formula; space group; theory; plasma energy [eV]; rms Fermi velocity ⟨v_F²⟩^(1/2) [×10⁵ m/s]; resistivity–mean free path product (ρλ) [×10⁻¹⁶ Ω m²]; ħω_p,min [eV]; maximum plasma frequency [eV]; best-axis ρλ [×10⁻¹⁶ Ω m²]
Ni2PdPt8; C2/m; r²SCAN; 4.28; 3.25; 10.3; 4.20; 4.32; 9.33
TiTa5W2; No. 139; r²SCAN; 5.90; 4.38; 6.64; 4.73; 6.41; 5.65